DFT results

Mn₂GaGe (manganese gallium germanide) (space group I4mm) by r²SCAN -> states at the Fermi level per eV per atom of its element (Mn 3d) 0.41, states at the Fermi level per eV per atom of its element (Ga 4s) 0.022, states at the Fermi level per eV per atom of its element (Ga 4p) 0.18, states at the Fermi level per eV per atom of its element (Ge 4s) 0.031, states at the Fermi level per eV per atom of its element (Ge 4p) 0.13
Pt₃Ca₂GeSi₄ (space group P4̄m2) by r²SCAN -> interband ε2 (0.5 eV) 88, interband ε2 (0.75 eV) 44, interband ε2 (1 eV) 28, interband ε2 (1.25 eV) 20, interband ε2 (1.5 eV) 21, interband ε2 (2 eV) 15
Zr2InN (space group R-3m) by r²SCAN -> nearest neighbours (Zr–N) 2.27 Å, nearest neighbours (Zr–In) 3.13 Å
Mo₆RuGa intermetallic (space group Pm3̄) by r²SCAN -> unscreened plasma energy of free electrons 3.63 eV, sunlight absorbed by an opaque piece 33 %, daylight through a 10 nm film 9 %, mean interband ε2 from 800 to 2500 nm 64